Compound	System	Theory	Bader charge of the reacting Si atom at the transition state [e]	Bader charge of the reacting C atom at the transition state [e]	Bader charge of the reacting F atom at the transition state [e]	Bader charge of the reacting O atom at the transition state [e]
silylated alpha-cristobalite SiO2 (101) surface, 2.4 O-SiMe3 and 2.4 OH per square nanometer	etch step (*O)Si(CH3)3 + HF(g) + H2O(g) → (*O)SiF(CH3)2 + CH4(g) + H2O(g) (HF replacing CH3, with H2O as the proton's relay), 1.63 nm² cell	r²SCAN+rVV10	3.09	-0.72	-0.87	-1.18